Compound & Symmetry & System & Method & Result \\
\hline
Pb2ZrTiO6 & Pmm2 & N substituting for O (next to 2 Zr), 8.33% N & r2SCAN meta-GGA & net spin moment of the cell 1 μB; largest spin moment on one atom 0.506 μB \\
Ge3SSeTe & P3m1 & (11-20) surface, 5.9 Å film & PBE0@PBE & ionization potential 5.31 eV \\
δ′-NbN & P63/mmc & (11-20) surface, 8.9 Å film & DFT (PBE) & surface energy 2.51 J/m² \\
NbWMoSi6 & Fmm2 & (100) surface, 4.6 Å film & DFT (PBEsol) & surface energy 2.31 J/m² \\